Computed values

Formula & Space group & System & Functional & Density of states within about 0.2 eV of the Fermi level [states/eV per atom] \\
\hline
ZnPbSeTe & Fmmm, no. 69 & under 2 GPa pressure & LDA & 0.448 \\